Simulation summary

We ran HISS on a neutral Ge-on-Pt antisite in Ba2Pt6GaGe (space group R-3m) (30-atom cell) and found that its density of states N(E) averaged over approximately EF ± 0.4 eV is 0.301 states/eV per atom.
We ran r2SCAN+SOC on a neutral In vacancy (site 1 of 4) in MgY2In9 (space group P4/mmm) (24-atom cell) and found that its density of states N(E) averaged over approximately EF ± 0.4 eV is 0.421 states/eV per atom.
When a neutral Cu vacancy (site 1 of 4) in Pt3Cu7 (space group P-1) (30-atom cell) is calculated with HSE, the density of states N(E) averaged over approximately EF ± 0.4 eV is 0.274 states/eV per atom.
When CoRuPt₂Ni₆Al₆ (space group Imm2) is calculated with r²SCAN, the density of states N(E) averaged over approximately EF ± 0.4 eV is 0.601 states/eV per atom and the formation energy referenced to the Amm2 phases of CoPtNi₃Al₃ and RuPtNi₃Al₃ is 0.353 meV per atom.
We ran DFT-LDA on Ti₂GaN MAX phase and found that its density of states N(E) averaged over approximately EF ± 0.4 eV is 0.443 states/eV per atom.
We ran HSE on Sc4AgZn2In (space group R-3m) and found that its density of states N(E) averaged over approximately EF ± 0.4 eV is 0.539 states/eV per atom.
We ran r2SCAN+rVV10 on Sn substituting for Bi (site 1 of 3) in HfZr3Bi4 (space group Pmmn) (1 in 16) and found that its density of states N(E) averaged over approximately EF ± 0.4 eV is 0.546 states/eV per atom.
We ran N12 on As substituting for Te in Cu2ZnSnSe3Te (space group Cm) (1 in 4) and found that its density of states N(E) averaged over approximately EF ± 0.4 eV is 0.275 states/eV per atom.
When Liᵢ⁰ in TaW₂MoSe₈ (space group P6̄m2) (36-atom supercell) is calculated with HSE, the density of states N(E) averaged over approximately EF ± 0.4 eV is 0.288 states/eV per atom.
When V_{Te}⁰ (site 2 of 3) in HfPt₃Se₅Te₃ (space group P3m1) (36-atom supercell) is calculated with EV93, the density of states N(E) averaged over approximately EF ± 0.4 eV is 0.369 states/eV per atom.
We ran r2SCAN+rVV10 on Bi_{Si} (site 1 of 3) in Co₆HfZr₂Si₆ (space group I4/mmm) (doped with 8.33% bismuth) and found that its density of states N(E) averaged over approximately EF ± 0.4 eV is 0.525 states/eV per atom.
We ran vdW-DF-cx on CoInSn (space group P4/mbm) and found that its density of states N(E) averaged over approximately EF ± 0.4 eV is 0.698 states/eV per atom.
When Ba2Mg4Sn3Sb (space group P-4m2) is calculated with r²SCAN, the density of states N(E) averaged over approximately EF ± 0.4 eV is 0.205 states/eV per atom.
We ran SOGGA11 on V_{Mo}⁰ (site 4 of 5) in Mo₁₂PtSi₃ (space group Pmmm) (32-atom supercell) and found that its density of states N(E) averaged over approximately EF ± 0.4 eV is 0.649 states/eV per atom.
We ran SG4 on CaPd₆Cu₆ (space group C2/m) and found that its density of states N(E) averaged over approximately EF ± 0.4 eV is 0.410 states/eV per atom.
When Sc₆RuP₂ (space group P31m) is calculated with DFT-LDA, the density of states N(E) averaged over approximately EF ± 0.4 eV is 1.063 states/eV per atom.